First-principles data

Compound & Symmetry & System & Method & Quadrupole coupling constant e²qQ/h of ⁴³Ca [MHz] & Spin density integrated over the atom's Voronoi cell [electrons] \\
\hline
wurtzite GaN & P63mc & Ca on Ga's site next to Ge on Ga's site, charge +1, spin 1/2, about C1 symmetry, nucleus: Ca with 4 N at 2.19 to 2.27 Å, part of the defect, 2.25 Å from the atom with the most spin & r²SCAN on HSE06 geometries & -2.22 & 0.038 \\